DFT results

| formula | symmetry | theory | site magnetic moment (max.) [Bohr magnetons] | magnetisation μ0M [T] | energy by which FM order is favored over the best competing order [meV per magnetic atom] |
|---|---|---|---|---|---|
| MnTa2O6 | P42/mnm | r²SCAN+U | 4.20 | 0.00 | -5 |